DFT results

Q: What does r2SCAN meta-GGA give for La3Ir2Si3 in Cmcm?
A: The imaginary part of the dielectric constant due to interband transitions at 0.5 eV is 63, the imaginary part of the dielectric constant due to interband transitions at 0.75 eV is 44, the imaginary part of the dielectric constant due to interband transitions at 1 eV is 33, the imaginary part of the dielectric constant due to interband transitions at 1.25 eV is 21, the imaginary part of the dielectric constant due to interband transitions at 1.5 eV is 17 and the imaginary part of the dielectric constant due to interband transitions at 2 eV is 16.

Task: estimate the r2SCAN meta-GGA result for YbIn2 in P63/mmc.
Answer: imaginary part of the dielectric constant due to interband transitions at 3 eV 18 and imaginary part of the dielectric constant due to interband transitions at 5 eV 4.3

Task: estimate the r2SCAN meta-GGA result for Y3AsSe2 in Immm.
Answer: imaginary part of the dielectric constant due to interband transitions at 3 eV 3.1 and imaginary part of the dielectric constant due to interband transitions at 5 eV 7.9

Task: estimate the r2SCAN meta-GGA result for TbPtGa in Pnma.
Answer: imaginary part of the dielectric constant due to interband transitions at 3 eV 10 and imaginary part of the dielectric constant due to interband transitions at 5 eV 7.5

Q: What does r2SCAN meta-GGA give for Ba2Pt2Au in Immm?
A: The imaginary part of the dielectric constant due to interband transitions at 3 eV is 9.6 and the imaginary part of the dielectric constant due to interband transitions at 5 eV is 6.9.

Q: What does r2SCAN meta-GGA give for potassium in Fm-3m?
A: The imaginary part of the dielectric constant due to interband transitions at 0.5 eV is 0.00, the imaginary part of the dielectric constant due to interband transitions at 0.75 eV is 0.00, the imaginary part of the dielectric constant due to interband transitions at 1 eV is 0.00, the imaginary part of the dielectric constant due to interband transitions at 1.25 eV is 0.01, the imaginary part of the dielectric constant due to interband transitions at 1.5 eV is 0.02 and the imaginary part of the dielectric constant due to interband transitions at 2 eV is 0.04.

Task: estimate the r2SCAN meta-GGA result for Ba3Pd8Au in R3m.
Answer: imaginary part of the dielectric constant due to interband transitions at 0.5 eV 39, imaginary part of the dielectric constant due to interband transitions at 0.75 eV 32, imaginary part of the dielectric constant due to interband transitions at 1 eV 17, imaginary part of the dielectric constant due to interband transitions at 1.25 eV 15, imaginary part of the dielectric constant due to interband transitions at 1.5 eV 15 and imaginary part of the dielectric constant due to interband transitions at 2 eV 18

Task: estimate the r2SCAN+rVV10 result for Sr2IrAl in R3m.
Answer: imaginary part of the dielectric constant due to interband transitions at 3 eV 6.5 and imaginary part of the dielectric constant due to interband transitions at 5 eV 2.2

Q: What does r2SCAN meta-GGA give for LaIr3P in I4mm?
A: The imaginary part of the dielectric constant due to interband transitions at 0.5 eV is 28, the imaginary part of the dielectric constant due to interband transitions at 0.75 eV is 35, the imaginary part of the dielectric constant due to interband transitions at 1 eV is 48, the imaginary part of the dielectric constant due to interband transitions at 1.25 eV is 47, the imaginary part of the dielectric constant due to interband transitions at 1.5 eV is 34 and the imaginary part of the dielectric constant due to interband transitions at 2 eV is 23.

Q: What does r2SCAN meta-GGA give for ThNi2P2 in P4/nmm?
A: The imaginary part of the dielectric constant due to interband transitions at 0.5 eV is 47, the imaginary part of the dielectric constant due to interband transitions at 0.75 eV is 29, the imaginary part of the dielectric constant due to interband transitions at 1 eV is 22, the imaginary part of the dielectric constant due to interband transitions at 1.25 eV is 18, the imaginary part of the dielectric constant due to interband transitions at 1.5 eV is 20 and the imaginary part of the dielectric constant due to interband transitions at 2 eV is 20.

Q: What does r2SCAN meta-GGA give for Mg3Zr4 in P63/m?
A: The imaginary part of the dielectric constant due to interband transitions at 3 eV is 15 and the imaginary part of the dielectric constant due to interband transitions at 5 eV is 5.1.

Q: What does r2SCAN meta-GGA give for Ca2MgZn2 in Immm?
A: The imaginary part of the dielectric constant due to interband transitions at 0.5 eV is 115, the imaginary part of the dielectric constant due to interband transitions at 0.75 eV is 61, the imaginary part of the dielectric constant due to interband transitions at 1 eV is 28, the imaginary part of the dielectric constant due to interband transitions at 1.25 eV is 16, the imaginary part of the dielectric constant due to interband transitions at 1.5 eV is 12 and the imaginary part of the dielectric constant due to interband transitions at 2 eV is 6.3.